Formula	Symmetry	System	Theory	Remark	ΔEf [eV]
Mg2CdHg4Te7	R3m, rhombohedral	neutral vacant mercury site (site 4 of 4), pure-element reservoirs, 42-atom supercell	HSE06	doubtful: it includes the strain energy of another functional's geometry	2.75
Sr2NiGe2	C2/m	neutral Sr vacancy (8-fold site), 30-atom cell, from the pure elements	SOGGA11	doubtful: it includes the strain energy of another functional's geometry	2.23
Sr4SnO6	R-3c, rhombohedral	neutral interstitial hydrogen, pure-element reservoirs, 44-atom supercell	PBEsol	-	1.51
Mg3Cd2Zn3O8	P3m1	neutral Zn vacancy (site 2 of 3), 48-atom cell, from the pure elements	vdW-DF2	doubtful: it includes the strain energy of another functional's geometry	5.64
BaZnGa	P63/mmc, hexagonal	neutral vacant zinc site, pure-element reservoirs, 24-atom supercell	HSE06	doubtful: it includes the strain energy of another functional's geometry	0.91
SrPd2Au4	I4/mmm, tetragonal	neutral vacant palladium site, pure-element reservoirs, 28-atom supercell	HSE06	doubtful: it includes the strain energy of another functional's geometry	1.44
BaCu2Si	R-3m, rhombohedral	neutral vacant silicon site, pure-element reservoirs, 32-atom supercell	vdW-DF-cx	doubtful: it includes the strain energy of another functional's geometry	2.71
Ta2WCN2	P1, triclinic	neutral vacant tantalum site (6-fold site), pure-element reservoirs, 36-atom supercell	PBEsol	-	4.68
Zr2NiAl8	P4/mmm	neutral Al vacancy (site 3 of 3), 44-atom cell, from the pure elements	PBEsol	doubtful	1.42
ordered Mg0.125Zn0.875S0.125Se0.875	Cm, monoclinic	neutral vacant selenium site (site 5 of 5), pure-element reservoirs, 32-atom supercell	PBEsol	-	3.50
ThZrTiO6	Cm, monoclinic	neutral antisite titanium on the thorium sublattice, pure-element reservoirs, 36-atom supercell	r²SCAN	-	4.19
Zr3Ti4NiSi8	Pm, monoclinic	neutral vacant silicon site (site 4 of 8), pure-element reservoirs, 32-atom supercell	PBEsol	-	2.84